Computed values

Formula	Symmetry	Method	Remark	Formation energy per atom [eV atom⁻¹]	measured
Ga3P2Sb	Imm2, no. 44	DFT (LDA)	doubtful: it includes the strain energy of another functional's geometry	-0.27	-
intermetallic W2IrPt	Pmm2, no. 25	SevenNet-l3i5 (machine-learned potential)	-	-0.30	-
SnS	P42/mmc	DFT-PBEsol	-	-0.18	SnS (Pnma): formation enthalpy = -100 kJ/mol (298 K)
InGaNSb	R3m, no. 160	DFT-PBEsol	-	0.12	-